Computed values

Nb$_{2}$TiSi$_{2}$ (P4/mbm, tetragonal) | DFT (PBEsol) | density of states within about 0.4 eV of the Fermi level: 0.392 states/eV per atom | shear modulus (Hill average): 131.9 GPa | Young's modulus (Hill average): 322.4 GPa | elastic constant C11: 365.4 GPa | elastic constant C12: 102.1 GPa | elastic constant C13: 120.7 GPa
La$_{3}$P$_{2}$Se (C2/m, monoclinic) | DFT (PBEsol) | density of states within about 0.4 eV of the Fermi level: 0.306 states/eV per atom | highest zone-centre vibration of the computed cell: 269.6 cm⁻¹
alpha-Ti$_{3}$C$_{2}$Si | HISS | density of states within about 0.4 eV of the Fermi level: 0.243 states/eV per atom
W$_{2}$Nb$_{2}$VTaC$_{6}$ (Amm2, orthorhombic) | DFT (r2SCAN) | density of states within about 0.4 eV of the Fermi level: 0.459 states/eV per atom | highest zone-centre vibration of the computed cell: 673.2 cm⁻¹
InGeSb (P3m1, trigonal) | PBEsol+D3(BJ) | density of states within about 0.4 eV of the Fermi level: 0.344 states/eV per atom
AuPt$_{4}$ (I4/m, tetragonal) | DFT (r2SCAN) | density of states within about 0.4 eV of the Fermi level: 1.175 states/eV per atom
AlGa$_{3}$Sb$_{3}$N (Pmm2, orthorhombic) | BEEF-vdW | density of states within about 0.4 eV of the Fermi level: 0.164 states/eV per atom
Al$_{2}$Nb (P6/mmm, hexagonal) | DFT (r2SCAN) | density of states within about 0.4 eV of the Fermi level: 0.624 states/eV per atom
copper(II) sulfide (P6$_{3}$mc, hexagonal) | r²SCAN+D3(BJ)-ATM | density of states within about 0.4 eV of the Fermi level: 0.759 states/eV per atom
Zn$_{7}$STe$_{6}$ (R$\bar{3}$m, rhombohedral) | DFT (PBEsol) (remark: doubtful) | density of states within about 0.4 eV of the Fermi level: 0.363 states/eV per atom
PtMo$_{3}$Nb$_{3}$Ta (Pmmm, orthorhombic) | DFT (PBEsol) | density of states within about 0.4 eV of the Fermi level: 0.719 states/eV per atom | shear modulus (Hill average): 91.02 GPa | Young's modulus (Hill average): 242.4 GPa | highest zone-centre vibration of the computed cell: 252.4 cm⁻¹ | energy of mixing from Nb4Mo3Pt and Ta4Mo3Pt in the Pmmm structure: -1.345 meV/atom | Poisson's ratio (Hill average): 0.331
In5B2Sb7 (I-4m2) | SG4 | density of states within about 0.4 eV of the Fermi level: 0.166 states/eV per atom
SrCaY2Au4Zn4 (C2/m), +2.4% biaxial strain in the (001) plane | DFT (PBEsol) (remark: doubtful: the average over energy may be far from the value at the Fermi level itself, and can even change the other way) | density of states within about 0.4 eV of the Fermi level: 0.621 states/eV per atom
RuFe$_{3}$Si$_{4}$ (Im$\bar{3}$m, cubic) | DFT (LDA) (remark: doubtful: the average over energy may be far from the value at the Fermi level itself, and can even change the other way) | density of states within about 0.4 eV of the Fermi level: 0.364 states/eV per atom
TiTa$_{2}$Si$_{3}$C$_{6}$ (P3m1, trigonal), shear strain of +1.2% between the [0001] and [11$\bar{2}$0] directions | HISS | density of states within about 0.4 eV of the Fermi level: 0.237 states/eV per atom | energy relative to the unstrained cell: 0.251 meV/atom | shear stress: 0.709 GPa
W$_{3}$NbSi$_{8}$ (Pmmm, orthorhombic) | hybrid DFT (HSE06) | density of states within about 0.4 eV of the Fermi level: 0.179 states/eV per atom | shear modulus (Hill average): 185.7 GPa | Young's modulus (Hill average): 437.6 GPa | Poisson's ratio (Hill average): 0.178 | longitudinal speed of sound in a polycrystal: 7.328 km/s | transverse speed of sound in a polycrystal: 4.585 km/s
Zr$_{4}$S$_{3}$SeTe$_{4}$ (P3m1, trigonal) | DFT (LDA) | density of states within about 0.4 eV of the Fermi level: 0.362 states/eV per atom
Sc4Si3Ge (Cm) | DFT (r2SCAN) | density of states within about 0.4 eV of the Fermi level: 0.485 states/eV per atom | highest zone-centre vibration of the computed cell: 381.2 cm⁻¹ | energy of mixing from ScSi and ScGe in the Cmcm structure: 4.675 meV/atom
Pt$_{2}$Ta$_{2}$HfS$_{10}$ (C2/m, monoclinic), under biaxial strain of -0.75% in the (100) plane | DFT (LDA) | density of states within about 0.4 eV of the Fermi level: 0.291 states/eV per atom
WGe$_{5}$C$_{6}$ (C222, orthorhombic), 6 GPa | DFT (PBEsol) | density of states within about 0.4 eV of the Fermi level: 0.324 states/eV per atom
Ti2C (Pbcn) | DFT (PBEsol) | density of states within about 0.4 eV of the Fermi level: 0.772 states/eV per atom | energy relative to the Fd-3m structure: 56.78 meV/atom
Sn$_{2}$SiGe$_{2}$ (Imm2, orthorhombic) | SOGGA11 | density of states within about 0.4 eV of the Fermi level: 0.187 states/eV per atom | energy of mixing from Sn2Si3 and Sn2Ge3 in the Imm2 structure: -0.570 meV/atom
Mg3TaNb2N6 (C2/m) | TM | density of states within about 0.4 eV of the Fermi level: 0.330 states/eV per atom
Sn$_{3}$MgO$_{4}$ (Cmcm, orthorhombic), fixed MgZn$_{3}$O$_{4}$ cell | DFT (PBEsol) | density of states within about 0.4 eV of the Fermi level: 0.217 states/eV per atom
V$_{2}$Ti$_{4}$CN$_{5}$ (P3m1, trigonal) | hybrid DFT (HSE06) | density of states within about 0.4 eV of the Fermi level: 0.315 states/eV per atom
Zr$_{3}$Hf$_{5}$S$_{4}$ (Cm, monoclinic) | DFT (LDA) | density of states within about 0.4 eV of the Fermi level: 0.390 states/eV per atom
Al$_{3}$CoFe$_{5}$Si$_{3}$ (Imm2, orthorhombic) | DFT (r2SCAN) | density of states within about 0.4 eV of the Fermi level: 0.574 states/eV per atom | highest zone-centre vibration of the computed cell: 418.8 cm⁻¹ | energy of mixing from Co2AlSi and Fe2AlSi in the Fm-3m structure: -24.23 meV/atom
titanium monosilicide (P2$_{1}$/m, monoclinic) | AM05 | density of states within about 0.4 eV of the Fermi level: 0.473 states/eV per atom
RhCo$_{3}$O$_{8}$ (R$\bar{3}$m, rhombohedral) | r²SCAN+D3(BJ) (remark: doubtful) | density of states within about 0.4 eV of the Fermi level: 0.647 states/eV per atom | spin polarisation near the Fermi level: -28.01 % | highest zone-centre vibration of the computed cell: 604.7 cm⁻¹ | largest spin moment on one atom: 0.721 μB | energy of mixing from CoO2 and RhO2 in the R-3m structure: 17.93 meV/atom
AgAu$_{2}$Pd$_{2}$La (Imm2, orthorhombic) | DFT (r2SCAN) | density of states within about 0.4 eV of the Fermi level: 0.237 states/eV per atom | highest zone-centre vibration of the computed cell: 239.1 cm⁻¹
IrNi$_{7}$Ta$_{4}$ (C2/m, monoclinic) | hybrid DFT (HSE06) | density of states within about 0.4 eV of the Fermi level: 0.659 states/eV per atom | energy of mixing from TaIr2 and TaNi2 in the Cmmm structure: -18.88 meV/atom
Sn$_{3}$ZrTe$_{8}$ (R$\bar{3}$m, rhombohedral) | MS-B86bl | density of states within about 0.4 eV of the Fermi level: 0.589 states/eV per atom